1. SnO2 (tetragonal, P42/mnm) with 6.25% Sb occupancy of the Sn site (1.7×10²¹ cm⁻³), periodic dopants in charge state q = 0, undoped lattice parameters from r2SCAN, w/o SOC: r2SCAN (remark: not checked against measurements) Fermi level above the conduction band edge 1.554 eV
2. bare m-HfO2(-111) surface, surface Hf atom (bonded to 6 O, and to F of the adsorbate; 1.0 Å below the adsorbate-free surface's top heavy atom; one of 3 alike) beside reacted NF3 (split into NO (with O from the slab, with no bond to the surface) and 3 × F (on Hf)), adsorbed at an areal density of 0.76/nm²: r²SCAN ΔSCF on r²SCAN+rVV10 geometries (remark: its lab check passed, but had no case like this; other products may be lower; less sure for a transition metal in a compound) core-level Hf 4f7/2 binding-energy shift (relative to the substrate's own line) 0.17 eV, initial-state part of the Hf 4f7/2 shift (relative to the substrate's own line) 0.00 eV, final-state (screening) part of the Hf 4f7/2 shift (relative to the substrate's own line) 0.17 eV
3. reaction Ir(EtCp)* + H* → Ir* + EtCpH* on Ir(211), EtCpH: 1-ethylcyclopentadiene: r²SCAN+rVV10//rev-vdW-DF2 (remark: this method puts whole depositions too far uphill) reaction energy (each species adsorbed separately) 0.47 eV
4. cleavage by aqueous HCl of the Hf–N bond in a Hf(OH)3-NHHf(OH)3 cluster modeling the oxidized surface of hafnium nitride, extra explicit H2O: 3, etchant: 1 mol/L, preassociated, pathway: metal binds incoming ligand first: LC-ωPBE-D3(BJ)/SMD//B3LYP-D4 (remark: this method missed its lab check; the change with temperature is unreliable; the metal has fewer neighbors than in many solids, so may react far more easily than its film; the metal may hold too few waters; ωB97M-V's barriers on metals are below measured ones; forms with a further bridge, which can be much lower, were left out) log10 of the Eyring rate per bond in s⁻¹ (80 °C, 1 mol/L of preassociated etchant) 3.0
5. a-In–Ga–Zn–O with cation ratio In:Ga:Zn = 3:1:2, Ga atom (bonded to 4 O at 1.83 to 1.89 Å), quenched, defect-free, sample ID 6: r2SCAN (remark: such values missed their lab check; a learned potential made the glass) quadrupole coupling C_Q of ⁷¹Ga 18.2 MHz, field-gradient asymmetry η 0.77
6. rutile TiO2 with 2 Sr for Ti and 2 O vacancies in 8 formula units, lowest arrangement found, stress-free, space group P1, the ideal rutile cell's axes a ≤ b: LDA (remark: the same calculation in r2SCAN+rVV10 missed its lab check; the rutile cell is probably only metastable; the rutile cell is partly reconstructed; functionals give different forms of the rutile cell; undoped rutile TiO2 comes out much too soft) soft-mode frequency along a 136 cm-1, soft-mode frequency along b 282 cm-1, soft-mode frequency along c 367 cm-1, soft-mode share of the ionic permittivity along a 0.10, soft-mode share of the ionic permittivity along b 0.07, soft-mode share of the ionic permittivity along c 0.10
7. a-In–Ga–Zn–O with cation ratio In:Ga:Zn = 1:1:4, O atom (bonded to 1 Ga and 2 Zn; to 1 In, 1 Ga and 2 Zn without the defect; 2.81 Å from the defect) at interstitial H (charge -1; as a hydroxyl; nearest metals In at 2.4 Å, Zn at 2.5 Å, In at 2.6 Å, Zn at 2.6 Å and Ga at 3.5 Å): LAK on r²SCAN geometries (remark: such values missed their lab check; a learned potential made the glass; it may ionize in a larger cell; metals trap two of the electrons, and in HSE06 such forms are almost never as stable as charge +1) quadrupole coupling C_Q of ¹⁷O 4.50 MHz
8. bare Ru(0001), N atom (in C2H6NSi; bonded to 2 C and Si) of reacted SiH3(NMe2) (split into C2H6NSi (on Ru) and 3 × H (on Ru)), coverage 0.99 per nm²: PBEsol ΔSCF on r²SCAN+rVV10 geometries (remark: not checked against measurements; other products may be lower) core-level N 1s binding-energy shift (relative to N bonded to 2 C and Si in gaseous SiH3(NMe2), after adding the adsorbate-free surface's work function) -0.81 eV
9. Mo–Re pair (neutral atoms, isolated), collision treated classically, repulsive wall only, lowest state found, as a function of relative translational energy: scalar-relativistic CCSD(T) (remark: not checked against measurements) momentum-transfer cross section (at 100 eV) 4.67 Å², momentum-transfer cross section (at 300 eV) 3.21 Å², momentum-transfer cross section (at 1000 eV) 1.93 Å², momentum-transfer cross section (at 3000 eV) 1.08 Å²
10. MoOI2(ads) → MoOI(ads) + I(ads) on Si-terminated tetragonal MoSi2(112): optB88-vdW//rev-vdW-DF2 (remark: the same calculation in rev-vdW-DF2 missed its lab check; the surface itself rearranges; no saddle, as the path falls straight to the products; the top lies below the separated reactants or products) energy of the proposed path's top above the adsorbed reactant -0.09 eV
11. hydroxylated monoclinic ZrO2(001) surface bearing 7.5 bridging OH/nm², etch step *Zr + *OH + HF(g) → *Zr-F + H2O(g) (HF turning OH into H2O), cell area 1.07 nm²: HSE06-D3(BJ)//r²SCAN+rVV10 (remark: not checked against measurements) activation barrier (from the adsorbed state) 0.07 eV, transition-state energy (relative to the separated reactants) -0.41 eV, reverse barrier (from the adsorbed products) 0.41 eV
12. gas-phase dissociation BH2(iPr) → BH(iPr) + H: r²SCAN-D4//ωB97X-D3(BJ) (remark: not checked against measurements) bond dissociation energy at 0 K 4.23 eV
13. quartz (silicon(IV) oxide) in No. 154, Hf interstitial defect (Hf(i)), minimum-energy geometry along the jump path: PBEsol (remark: depends on the cell's size; a rival form or path lies close; not checked against measurements) relaxation volume (charge +4, Fermi level at the valence band top) -29.9 Å³, relaxation volume (charge +4, Fermi level at the conduction band bottom) 20.1 Å³
14. α-Ga2O3 in R-3c, N on O's site, with the pure elements as reservoirs: r²SCAN with HSE06 band edges (remark: not checked against measurements) formation energy with Fermi level in mid gap 4.97 eV, most stable charge with Fermi level in mid gap -1 e
15. rearranged amorphous Si3N4 with F and NH, one impact of a neutral 25 eV Ar atom, incident along the normal, on a line that passes 0.33 Å from H 1.0 Å below the top and 0.78 Å from N 1.8 Å below the top, slab at 0 K, at the moment of the greatest force on the projectile: r²SCAN+rVV10 on r²SCAN geometries (remark: not checked against measurements; one trajectory, not a mean; a learned potential made the glass) potential energy (relative to the slab at rest and the projectile far away) 7.87 eV
16. gas-phase dissociation ZnCl(OEt) → Zn(OEt) + Cl: CCSD(T)//ωB97X-D3(BJ) (remark: not checked against measurements) bond dissociation energy at 0 K 4.55 eV
17. gas-phase ligand exchange between AlF3 and TiCl4 to form AlClF2 and TiCl3F: r²SCAN-D4//ωB97X-D3(BJ) (remark: not checked against measurements) reaction enthalpy at 298 K -3.1 kJ/mol
18. Si0.5Ge0.5(100)-(2×1), with one H on each dimer atom, etch step (*Ge)2SiH2 → the surface without it + SiH2(g) (SiH2 leaving; once the site has reacted with 1 H2), at the Si that starts bonded to H at 1.49, H at 1.49, Ge at 2.38 and Ge at 2.38 Å, whose 2.38 Å bond breaks, 1.22 nm² cell: r²SCAN+rVV10 (remark: this method missed its lab check on barriers; no saddle was found; one random arrangement of the alloy) activation barrier 4.42 eV
19. extra Na atom in fluorosilicate glass (SiOF) with 7% F, E_F = (E_VBM + E_CBM)/2: r²SCAN+rVV10 on r²SCAN geometries (remark: not checked against measurements; the glass is a bond-switching model) most stable charge state 1 e
20. InGaZnO4 in the amorphous phase, Zn atom (bonded to 4 O at 1.90 to 2.14 Å), quenched, defect-free, sample ID 2: LAK on r²SCAN geometries (remark: such values missed their lab check; a learned potential made the glass) quadrupole coupling C_Q of ⁶⁷Zn -24.4 MHz
21. trimolybdenum silicide in No. 223, freestanding 0.67 nm thick membrane with (100) surface orientation, made, 5 atomic layers thick, Mo/Si-terminated on both sides, at 300 K, current parallel to the better-conducting in-plane <100> axis: r2SCAN (remark: not checked against measurements) ballistic conductance per width (Fermi level shifted by -0.2 eV) 7.99 G₀/nm, ballistic conductance per width (Fermi level shifted by -0.1 eV) 8.84 G₀/nm, ballistic conductance per width (Fermi level shifted by +0.1 eV) 7.65 G₀/nm, ballistic conductance per width (Fermi level shifted by +0.2 eV) 8.16 G₀/nm
22. gaseous [WMe5]2: ωB97M-V//PBE0-D3(BJ) energy of the triplet relative to the singlet 23.0 kJ/mol
23. rutile TiO2 with 4 Ti replaced by Al and 4 by Ta in a supercell of 8 formula units, lowest arrangement found, stress-free, space group P-421m, the ideal rutile cell's axes a ≤ b, single domain at 0 K and fixed strain: r²SCAN+rVV10 with PBEsol's Born charges and ε∞ (remark: this method missed its lab check; undoped rutile TiO2 comes out much too soft) mean static permittivity 25.9, static permittivity along a 29.9, static permittivity along b 29.9, static permittivity along c 17.9
24. gas-phase ion-pair formation e⁻ + TeCl(SMe) → TeCl⁻ + SMe⁺ + e⁻: B2GP-PLYP-D3(BJ)//ωB97X-D3(BJ) (remark: not checked against measurements) thermochemical threshold energy at 0 K 9.06 eV